| Crystal | Case | Theory | Remark | Segregation energy from the film's middle (negative if favorable) [eV per Si] |
|---|---|---|---|---|
| substrate-free Hf$_{0.5}$Zr$_{0.5}$O$_{2}$ film 6 cation layers thick, cut parallel to the (111) plane of the monoclinic P21/c crystal | Hf and Zr in alternate planes, bare, doped with 1 Si for Hf per 49 Å² cell, dopants in the second cation layer | one-shot HSE06 on r²SCAN+rVV10 orbitals and geometries | the same calculation in r2SCAN+rVV10 missed its lab check | -0.632 |
| Pca2_1 ZrO$_{2}$ (010) slab in vacuum (6 cation layers) | c-axis polarization, (2×1) surface cell, unpassivated, 1 Si on Zr sites in a 54 Å² cell, dopants in the second cation layer | r²SCAN+rVV10 | this method missed its lab check | -0.066 |